Simulation summary

Crystal  Symmetry  Functional  Theoretical direct band gap [eV]
Cs3ClBr2  P-3m1, no. 164  PBEsol  4.441